Calculated properties

[r2SCAN+rVV10] 5-layer stack of WSe2 in AbA BcB CbC BaB AcA stacking, stacking order: bottom → top, anions: uppercase: van der Waals gap between the facing atomic planes of layers 1 and 2 from the bottom = 3.279 angstrom, van der Waals gap between the facing atomic planes of layers 2 and 3 from the bottom = 3.258 angstrom, van der Waals gap between the facing atomic planes of layers 3 and 4 from the bottom = 3.272 angstrom, van der Waals gap between the facing atomic planes of layers 4 and 5 from the bottom = 3.279 angstrom